[HSE06] sapphire (Al2O3), Mg atom occupying an Al lattice site (Mg_Al), charge +1, spin 1, about C1 symmetry, nucleus: Al with 6 O at 1.83 to 1.99 Å, 6.31 Å from the atom with the most spin (remark: the isotropic part lacks core polarization): principal ²⁷Al hyperfine value (smallest in size) = -10.8 MHz, principal ²⁷Al hyperfine value (middle in size) = -11.8 MHz, principal ²⁷Al hyperfine value (largest in size) = -12.3 MHz
[HSE06] AlN, vacancy–C complex (V_N–C_N), charge +3, spin 1/2, about Cs symmetry, nucleus: Al with 3 N at 1.87 to 1.88 Å and 1 C at 2.08 Å, 2.08 Å from the atom with the most spin, mean of 2 alike (remark: the isotropic part lacks core polarization): principal ²⁷Al hyperfine value (smallest in size) = 3.82 MHz, principal ²⁷Al hyperfine value (middle in size) = 4.71 MHz, principal ²⁷Al hyperfine value (largest in size) = 40.1 MHz